r²SCAN predicts that Cu7Ga in Fm-3m has an energy released in the reaction with solid sulfur of 1.21 eV per S atom and a first-stage gravimetric S uptake capacity of 12.5 %.
the RPA on formation and cohesion (on r2SCAN's orbitals) gives RaSbO2Cl in Cmcm a cohesive energy in the random-phase approximation of 4.33 eV/atom and a RPA formation energy of -2.289 eV/atom.
r²SCAN predicts that Fe2Co3 in I4/mmm has a maximum magnetic moment on an individual atom of 3.03 μB, a μ0M of 2.34 T, a Fermi-level spin polarization magnitude of 38 % and an energy of the lowest non-ferromagnetic order relative to the ferromagnetic state of 137 meV per magnetic atom.
r2SCAN+U predicts that Fe7(AsO4)6 in P-1 has a computed lowest direct bandgap of 1.06 eV.
r²SCAN gives Sc11Ru4 in Fm-3m an atomic volume of 20 Å^3/atom.
r²SCAN gives GaZrN2 in P4/mmm a ρ of 6.87 g/cc, an energy relative to the most stable decomposition products of 432 meV/atom, a cohesive energy (E_coh) of 5.40 eV/atom and a density of states at the Fermi level of 0.24 per eV per atom.
r2SCAN+U gives CaLaFeSbO6 in P1 a compression modulus of 147 GPa.
r²SCAN gives BaGe3 in I4/mmm an atomic volume of 25 Å^3/atom.